4H-SiC (P6_3mc), carbon-nitrogen pair (C_Si–N_C), 4H polytype, charge 0, spin 1/2, on the hexagonal site of C and the quasi-cubic site of Si, about Cs symmetry, nucleus: Si with 4 C at 1.87 to 1.90 Å, 2.66 Å from the atom with the most spin, mean of 2 alike by r²SCAN on HSE06 geometries (remark: the isotropic part lacks core polarization) -> ²⁹Si isotropic hf coupling (A_xx + A_yy + A_zz)/3 -72.2 MHz, ²⁹Si anisotropic HFCC A_aniso (A∥ = A_iso + 2A_aniso) -3.89 MHz